| Crystal | Symmetry | Case | Theory | Result |
|---|---|---|---|---|
| trigonal Ge5Se5SnTe | P3m1 | at 0.5 GPa | r2SCAN | computed min. direct gap 0.573 eV |
| Sc3Ru2Ir | P4/mmm | - | LDA | mean atomic volume 16 Å³/atom |
| rhombohedral Li2Ni3Si | R-3m | - | RPA@r2SCAN | formation energy per atom -0.3 eV atom⁻¹ |
| tetragonal Pb4S3Se2Zn | I4mm | - | r2SCAN | mean atomic volume 26 Å³/atom |